Simulation summary

(110) tetragonal PbS$_{2}$Sn surface in P4/mmm, 8.7 Å film by PBE -> EA 3.51 eV
Br$_{2}$ClCr, 2D sheet by PBEsol -> EA 4.67 eV
Sr3P4 in Fdd2, (010) surface, 4.3 Å film by optB88-vdW -> EA 2.11 eV
(100) tetragonal hafnium(IV) oxide surface, 3.6 Å film by PBEsol -> EA 2.17 eV; vs measured: HfO2 (phase not stated): electron affinity 2.5 eV
(11-20) hexagonal BrI$_{2}$Na$_{3}$ surface in P-6m2, 6.5 Å film by r2SCAN+D4 -> EA 1.94 eV
(11-20) trigonal GeSSn$_{2}$Te$_{2}$ surface in P3m1, 8.4 Å film by HSE06 -> EA 3.87 eV
indium monoantimonide (InSb), thin film exposing the (110) face, about 9 Å thick by HSE06@PBE -> EA 3.55 eV
(010) monoclinic zirconium(IV) oxide surface in P2$_{1}$/c, 5.2 Å film by PBEsol -> EA 1.58 eV; vs measured: ZrO2 (phase not stated): electron affinity 2.4 eV